DFT results

With r2SCAN+rVV10, we obtain for Al1 Ge1 Se1 (R3̄m, No. 166) a calculated E_g of 1.08 eV.